DFT results

SevenNet-l3i5 (machine-learned potential) gives LaTiPt$_{2}$Zn (#119) an elastic stiffness constant C$_{44}$ of 16.69 GPa, a Voigt-Reuss-Hill Poisson ratio ν$_{VRH}$ of 0.424, a polycrystalline longitudinal elastic wave velocity v$_{l}$ of 3.505 km s⁻¹, an aggregate shear-wave velocity V$_{S}$ of 1.271 km s⁻¹ and a Debye temperature (elastic) of 158.3 K.
PBEsol predicts that Sn$_{4}$C$_{3}$Ge (#121) has an elastic stiffness constant C$_{44}$ of 84.37 GPa, a Voigt-Reuss-Hill Poisson ratio ν$_{VRH}$ of 0.243, a Vickers hardness (empirical model) of 9.667 GPa, a polycrystalline longitudinal elastic wave velocity v$_{l}$ of 5.375 km s⁻¹, an aggregate shear-wave velocity V$_{S}$ of 3.130 km s⁻¹ and a Debye temperature (elastic) of 390.6 K.
SG4 gives K$_{3}$SeO$_{4}$H (#215) an elastic stiffness constant C$_{44}$ of 15.90 GPa, a Voigt-Reuss-Hill Poisson ratio ν$_{VRH}$ of 0.266, a polycrystalline longitudinal elastic wave velocity v$_{l}$ of 4.135 km s⁻¹, an aggregate shear-wave velocity V$_{S}$ of 2.336 km s⁻¹ and a Debye temperature (elastic) of 286.7 K.
PBEsol gives Ba$_{2}$SrNSb (#123) an elastic stiffness constant C$_{44}$ of 34.29 GPa, a Voigt-Reuss-Hill Poisson ratio ν$_{VRH}$ of 0.217, a polycrystalline longitudinal elastic wave velocity v$_{l}$ of 3.934 km s⁻¹, an aggregate shear-wave velocity V$_{S}$ of 2.364 km s⁻¹ and a Debye temperature (elastic) of 249.2 K.
SevenNet-l3i5 (machine-learned potential) gives BaPdTe$_{2}$ (#119) an elastic stiffness constant C$_{44}$ of 11.34 GPa, a Voigt-Reuss-Hill Poisson ratio ν$_{VRH}$ of 0.393, a polycrystalline longitudinal elastic wave velocity v$_{l}$ of 3.168 km s⁻¹, an aggregate shear-wave velocity V$_{S}$ of 1.331 km s⁻¹ and a Debye temperature (elastic) of 141.7 K.
PET-OMAD-S (machine-learned potential) gives CdIn2SiP4 (I-42m) an elastic stiffness constant C$_{44}$ of 45.64 GPa, a highest Γ-point phonon frequency of the simulation cell of 451.3 cm^-1, a Voigt-Reuss-Hill Poisson ratio ν$_{VRH}$ of 0.295, a polycrystalline longitudinal elastic wave velocity v$_{l}$ of 5.166 km s⁻¹, an aggregate shear-wave velocity V$_{S}$ of 2.786 km s⁻¹ and a Debye temperature (elastic) of 325.0 K.
PET-MAD-S 1.6 (machine-learned potential) predicts that Sc$_{2}$CuIn (#123) has an elastic stiffness constant C$_{44}$ of 53.94 GPa, a Voigt-Reuss-Hill Poisson ratio ν$_{VRH}$ of 0.278, a polycrystalline longitudinal elastic wave velocity v$_{l}$ of 4.753 km s⁻¹, an aggregate shear-wave velocity V$_{S}$ of 2.635 km s⁻¹ and a Debye temperature (elastic) of 324.5 K.
MACE-MPA-0 (machine-learned potential) predicts that Pd3SnSe5 (R3) has an elastic stiffness constant C$_{44}$ of 20.10 GPa, a Voigt-Reuss-Hill Poisson ratio ν$_{VRH}$ of 0.343, a polycrystalline longitudinal elastic wave velocity v$_{l}$ of 3.368 km s⁻¹, an aggregate shear-wave velocity V$_{S}$ of 1.646 km s⁻¹ and a Debye temperature (elastic) of 200.4 K.
PBEsol gives Sc$_{5}$Y$_{3}$N$_{8}$ (#166) an elastic stiffness constant C$_{44}$ of 145.7 GPa, a Voigt-Reuss-Hill Poisson ratio ν$_{VRH}$ of 0.201, a polycrystalline longitudinal elastic wave velocity v$_{l}$ of 8.698 km s⁻¹, an aggregate shear-wave velocity V$_{S}$ of 5.319 km s⁻¹ and a Debye temperature (elastic) of 757.2 K.
MACE-MPA-0 (machine-learned potential) predicts that Sr$_{2}$LaTaO$_{6}$ (#148) has an elastic stiffness constant C$_{44}$ of 44.60 GPa, a Voigt-Reuss-Hill Poisson ratio ν$_{VRH}$ of 0.309, a polycrystalline longitudinal elastic wave velocity v$_{l}$ of 5.462 km s⁻¹, an aggregate shear-wave velocity V$_{S}$ of 2.871 km s⁻¹ and a Debye temperature (elastic) of 382.5 K.
SevenNet-l3i5+D3(BJ) (machine-learned potential) gives AgGa$_{4}$AlTe$_{8}$ (#111) an elastic stiffness constant C$_{44}$ of 24.45 GPa, a Voigt-Reuss-Hill Poisson ratio ν$_{VRH}$ of 0.283, a polycrystalline longitudinal elastic wave velocity v$_{l}$ of 3.269 km s⁻¹, an aggregate shear-wave velocity V$_{S}$ of 1.800 km s⁻¹ and a Debye temperature (elastic) of 191.6 K.
PBEsol gives VRe (#221) an elastic stiffness constant C$_{44}$ of 135.8 GPa, a Voigt-Reuss-Hill Poisson ratio ν$_{VRH}$ of 0.290, a polycrystalline longitudinal elastic wave velocity v$_{l}$ of 5.922 km s⁻¹, an aggregate shear-wave velocity V$_{S}$ of 3.219 km s⁻¹ and a Debye temperature (elastic) of 448.3 K.